Calculated properties

crystal; space group; theory; bulk modulus [GPa]
Ca2Cu2Zn3; C2/m; r2SCAN meta-GGA; 59
rhombohedral Pt3Ca2Ge; R-3m; r2SCAN meta-GGA; 129
TiTa4W3; Pmmm; r2SCAN meta-GGA; 228
tetragonal Al3Pd2Rh; P4/mmm; r2SCAN meta-GGA; 184
tetragonal Ir3RuLa2Si4; P-4m2; r2SCAN meta-GGA; 171
tetragonal AgRh4Sr2Sb3; P-4m2; r2SCAN meta-GGA; 104
orthorhombic AuCs3Ge4; Pmmn; r2SCAN meta-GGA; 18
monoclinic Al2SrBa2As4; C2/m; r2SCAN+rVV10; 43